Simulation summary

Task: estimate the GW (G0W0@r2SCAN) result for O8ScSi2Ta (I-4m2, no. 119).
Answer: calculated band-gap energy 5.70 eV

Task: estimate the HSE06 result for Cs2F5Ni (P4/mmm, no. 123) (-3.6% uniaxial strain along [001], other dimensions held).
Answer: ⟨d_NN⟩ 2.146 Å, shortest Cs nearest-neighbour distance 3.062 Å and largest Cs–ligand distance in the first coordination shell 3.225 Å